First-principles data

According to a dielectric-dependent hybrid + SOC, the β-Al<sub>1.25</sub>In<sub>0.5</sub>Ga<sub>0.25</sub>O<sub>3</sub>–β-Ga<sub>0.75</sub>Al<sub>1.25</sub>O<sub>3</sub> heterointerface, coherently strained to (001)-oriented β-Al<sub>0.25</sub>Ga<sub>1.75</sub>O<sub>3</sub> has a conduction-band edge of β-Ga0.75Al1.25O3 above that of β-Al1.25In0.5Ga0.25O3 of 0.643 eV, a theoretical E<sub>g</sub>(β-Al<sub>1.25</sub>In<sub>0.5</sub>Ga<sub>0.25</sub>O<sub>3</sub>) of 5.601 eV and a theoretical E<sub>g</sub>(β-Ga0.75Al1.25O3) of 6.407 eV.
According to r²SCAN, largely disordered Ca on amorphous Al2O3 with 4.5 O/nm² between them (remark: a learned potential made the glass) has a work function Φ of the detached electrode of 2.842 eV.
At the r²SCAN+rVV10 with HSE06 band edges level, R-3m RbSmO2(0001) on Fm-3m ZrO2(111) (remark: 4f levels left out) shows a valence-band edge of RbSmO<sub>2</sub> above that of ZrO<sub>2</sub> of 3.94 eV and a conduction-band edge of RbSmO<sub>2</sub> above that of ZrO<sub>2</sub> of 3.83 eV.
According to r²SCAN, F in an interstitial site at the interface of a CoSi<sub>2</sub>(001) film with a Si<sub>0.5</sub>Ge<sub>0.5</sub>(001) substrate (0.81×10¹⁴ cm⁻²) (remark: another sort of site lies lower; an idealized interface; this method failed its lab check) has an n-SBH shift relative to the undoped interface of -0.02 eV.
According to r²SCAN+rVV10, Ca(001) on ZrO2(−111) (baddeleyite structure) (remark: this method failed its lab check) has an interfacial cleavage energy of 1.30 J/m2, a work of adhesion W<sub>ad</sub> (at most 2γ_metal) of 1.10 J/m2 and a contact angle of 0 °.
According to r²SCAN+rVV10, P63/mmc Hf3Al3C5(0001) on P63/mmc SrIn2P2(0001) has a minimum distance across the interface d<sub>min</sub> of 2.55 Å and an interface dipole of -1.66 eV.
At the r²SCAN level, crystalline Ta<sub>3</sub>Zr/HfO<sub>2</sub>, with 2 O/nm² at the interface (remark: a learned potential made the glass; this method failed its lab check) shows an eWF of 3.678 eV.
According to r²SCAN+rVV10, Ia-3 La2O3(110) on F-43m InP(110) has a work of separation (WoS) of 1.30 J/m2, a minimum distance across the interface d<sub>min</sub> of 2.12 Å and an interface dipole of -2.67 eV.
At the r²SCAN level, NbSi2 on BAs(001) shows a specific interfacial energy of 1.40 J/m2.
At the r²SCAN+rVV10 with HSE06 band edges level, P4/nmm BiOF(001) on R-3m MgCN2(01-12) shows a valence-band edge of BiOF above that of MgCN<sub>2</sub> of -1.87 eV.
At the r²SCAN with HSE06 band edges level, YCu<sub>5</sub> on Si(110) (remark: this method failed its lab check) shows an electron barrier height of 0.49 eV and a hole barrier height of 0.63 eV.
At the r²SCAN+rVV10 with HSE06 band edges level, Fm-3m BaS(100) on Fmmm Rb2P3(011) shows a valence-band edge of BaS above that of Rb<sub>2</sub>P<sub>3</sub> of -1.65 eV and a conduction-band edge of BaS above that of Rb<sub>2</sub>P<sub>3</sub> of 0.06 eV.
According to r²SCAN, Si(110)/CoSi<sub>2</sub>(110) heterointerface with S atoms occupying Si sites (0.8×10¹⁴ cm⁻²) (remark: an idealized interface; this method failed its lab check) has an n-SBH shift relative to the undoped interface of 0.00 eV.
According to r²SCAN+rVV10, a CoSi(110)/NbO<sub>2</sub>(100) stack has a minimum distance across the interface d<sub>min</sub> of 1.67 Å and an interface dipole of 1.32 eV.
According to r²SCAN+rVV10 with HSE06 band edges, Ca<sub>3</sub>GeO(011) covered by WS<sub>2</sub>(0001) has a valence-band edge of WS<sub>2</sub> above that of Ca<sub>3</sub>GeO of -1.08 eV and a conduction-band edge of WS<sub>2</sub> above that of Ca<sub>3</sub>GeO of -0.18 eV.
At the r²SCAN+rVV10 level, Au(001) bonded to diamond-type C(110) shows a metal–substrate distance of 1.83 Å.
According to r²SCAN+rVV10 with HSE06 band edges, Pbcn MgNb2O6(100) on Pnma LaFeO3(110) has a valence-band edge of MgNb<sub>2</sub>O<sub>6</sub> above that of LaFeO<sub>3</sub> of -0.80 eV and a conduction-band edge of MgNb<sub>2</sub>O<sub>6</sub> above that of LaFeO<sub>3</sub> of 0.73 eV.
According to r²SCAN+rVV10, P6/mmm LaGa2(0001) on P6/mmm YGa2(0001) has a work of separation (WoS) of 3.59 J/m2, a minimum distance across the interface d<sub>min</sub> of 3.14 Å and a contact potential difference (CPD) of 0.71 eV.
At the r²SCAN+rVV10 level, Ag(111) bonded to CaMoO<sub>4</sub>(112) shows a metal–substrate distance of 1.80 Å.
According to r²SCAN+rVV10, Pmc21 AlInN2(010) [wurtzite (10-10)] on R-3m MgB9N(0001) has a work of separation (WoS) of 2.37 J/m2, a minimum distance across the interface d<sub>min</sub> of 1.46 Å and an interface dipole of -0.65 eV.
At the r²SCAN+rVV10 with dielectric-dependent hybrid r²SCAN band edges level, F-43m GaAs(110) on P-4m2 InGaAs2(100) [zincblende (110)] (remark: not checked against measurements) shows a valence-band edge of GaAs above that of InGaAs<sub>2</sub> of -0.15 eV and a conduction-band edge of GaAs above that of InGaAs<sub>2</sub> of 0.61 eV.
According to r²SCAN+rVV10, a SrZn<sub>2</sub>As<sub>2</sub>(0001)/PbS(111) stack has a work of separation (WoS) of 0.57 J/m2, a minimum distance across the interface d<sub>min</sub> of 2.42 Å and an interface dipole of 0.54 eV.
According to r²SCAN+rVV10, Pm-3m TmMg(110) on R-3m B13C2(01-12) has a work of separation (WoS) of 4.25 J/m2, a minimum distance across the interface d<sub>min</sub> of 2.23 Å and a contact potential difference (CPD) of -1.29 eV.
According to r²SCAN, Y<sub>5</sub>Si<sub>3</sub> on Si(111), with Li segregated at the interface has a specific interfacial energy of 0.16 J/m2.